Simulation summary

Calculations on the recoil ejection of HfCl from the surface of chlorinated monoclinic HfO2(-111), with 2.3 terminal Cl and 6.9 bridging Cl per nm² (kick along the outward normal to the group HfCl as a whole, which has 5 Hf-O and 1 Hf-Cl bonds to the surface and whose Hf lies 2.30 Å below the highest atom, 1.31 nm² cell at 0 K, one trajectory after a recoil of 22.82 eV) with r2SCAN molecular dynamics yield a gain in potential energy (at 13.02 fs) of 1.38 eV, a gain in potential energy (at 23.43 fs) of 2.78 eV, a gain in potential energy (at 36.77 fs) of 4.75 eV, a gain in potential energy (at 51.66 fs) of 7.12 eV, a gain in potential energy (at 67.17 fs) of 10.03 eV and a gain in potential energy (at 85.72 fs) of 12.54 eV.
Calculations on the recoil ejection of SiH from the surface of Si0.5Ge0.5(100)-(2×1) with one H on each dimer atom, then O added at 6.5 per nm² (single trajectory, recoil energy 19.42 eV, whole SiH group kicked along the outward surface normal, 3 Si–O bonds to the surface, group's Si atom 1.21 Å below the topmost atom, 1.22 nm² cell, 0 K) with r2SCAN molecular dynamics yield a gain in potential energy (at 4.81 fs) of 2.56 eV, a gain in potential energy (at 9.77 fs) of 6.69 eV, a gain in potential energy (at 16.8 fs) of 10.49 eV, a gain in potential energy (at 25.07 fs) of 12.26 eV and a gain in potential energy (at 47.26 fs) of 11.62 eV.
With r2SCAN molecular dynamics, we obtain for one impact of a neutral 50 eV Ar atom on Mo(110) covered by a half-monolayer O adlayer in threefold hollows, (2×1) periodicity (75° off-normal incidence, trajectory 1.74 Å from O sitting 1.1 Å above the top and 1.92 Å from O sitting 1.1 Å above the top, 0 K substrate, depths referenced to the uppermost host atom, positive downward, negative above it) (remark: one trajectory, not a mean) a gain in potential energy (at 26 fs) of 0.03 eV, a gain in potential energy (at 30.2 fs) of 0.08 eV, a gain in potential energy (at 55.9 fs) of 2.56 eV, a gain in potential energy (at 75.1 fs) of 7.36 eV, a gain in potential energy (at 97 fs) of 5.84 eV and a gain in potential energy (at 125.5 fs) of 6.01 eV.
Calculations on the recoil ejection of Al from the surface of initially bare NiAl(110), then modified (added Cl: 4.3 per nm²) (kick along the outward normal to the Al atom, which has 6 Al-Ni, 4 Al-Al and 1 Al-Cl bonds to the surface and lies 1.92 Å below the highest atom, 0.92 nm² cell at 0 K, one trajectory after a recoil of 9.264 eV) with r2SCAN molecular dynamics yield a gain in potential energy (at 62.24 fs) of 5.35 eV, a gain in potential energy (at 75.4 fs) of 5.83 eV, a gain in potential energy (at 89.4 fs) of 6.07 eV, a gain in potential energy (at 104.1 fs) of 6.06 eV, a gain in potential energy (at 121.49 fs) of 6.19 eV and a gain in potential energy (at 141.69 fs) of 6.46 eV.
With r2SCAN molecular dynamics, we obtain for one impact of a neutral 50 eV Kr atom on pristine Si(100) in the p(2×2) asymmetric-dimer structure (normal incidence, aimed 0.1 Å from the topmost Si atom, impact parameters 0.10 Å to top-layer Si and 1.82 Å to Si lying 1.4 Å below the top, slab temperature 0 K, depth measured from the topmost host atom (negative above it)) (remark: one trajectory, not a mean) a gain in potential energy (at 1.2 fs) of 0.01 eV, a gain in potential energy (at 7.3 fs) of 0.20 eV, a gain in potential energy (at 13.4 fs) of 1.10 eV, a gain in potential energy (at 19.5 fs) of 3.60 eV, a gain in potential energy (at 26.2 fs) of 11.79 eV and a gain in potential energy (at 27.6 fs) of 11.98 eV.
Calculations on one impact of a neutral 25 eV Ar atom on α-cristobalite SiO2(101) with 4.9 Si-H per nm² (incident along the normal, on a line that passes 0.66 Å from H 0.8 Å above the top and 1.16 Å from Si 0.5 Å below the top, slab at 0 K, depths below the host's highest atom, negative above it) with r2SCAN molecular dynamics (remark: the total energy wasn't well conserved; one trajectory, not a mean) yield a gain in potential energy (at 218.8 fs) of 13.82 eV and a gain in potential energy (at 542.8 fs) of 9.05 eV.
Calculations on the recoil ejection of Al from the surface of initially bare Al(110), then modified (added O: 8.9 per nm²) (kick along the outward normal to the Al atom, which has 2 Al-Al and 4 Al-O bonds to the surface and lies 0.49 Å below the highest atom, 0.90 nm² cell at 0 K, one trajectory after a recoil of 15.51 eV) with r2SCAN molecular dynamics yield a gain in potential energy (at 5.2 fs) of 1.38 eV, a gain in potential energy (at 10.76 fs) of 3.19 eV, a gain in potential energy (at 15.73 fs) of 4.68 eV, a gain in potential energy (at 22.37 fs) of 6.36 eV, a gain in potential energy (at 29.88 fs) of 7.67 eV and a gain in potential energy (at 36.9 fs) of 8.43 eV.
Calculations on the recoil ejection of Cl from the surface of clean amorphous InGaZnO4 after addition of HCl at 1.7 nm⁻² (Cl atom 0.61 Å below the topmost atom, with 1 Cl-Ga bond to the surface, 5.158 eV recoil along the outward surface normal, 1.16 nm² cell, 0 K, single trajectory) with r2SCAN molecular dynamics (remark: a learned potential made the glass) yield a gain in potential energy (at 10.3 fs) of 0.83 eV, a gain in potential energy (at 20.8 fs) of 1.83 eV, a gain in potential energy (at 34.3 fs) of 2.70 eV, a gain in potential energy (at 50.8 fs) of 3.38 eV, a gain in potential energy (at 68.8 fs) of 3.74 eV and a gain in potential energy (at 91.3 fs) of 3.98 eV.
With r2SCAN molecular dynamics, we obtain for one impact of a neutral 25 eV Ar atom on β-Si3N4(0001) with 6.0 NH2 and 6.0 NH per nm², after 4.0 exchanges per nm² of NH2 for Cl (incident along the normal, aimed at a point 0.1 Å from the highest Si atom, on a line that passes 0.53 Å from H 0.8 Å above the top and 0.93 Å from N at the top, slab at 0 K, depths below the host's highest atom, negative above it) (remark: the total energy wasn't well conserved; one trajectory, not a mean) a gain in potential energy (at 187 fs) of 6.87 eV and a gain in potential energy (at 227.6 fs) of 6.72 eV.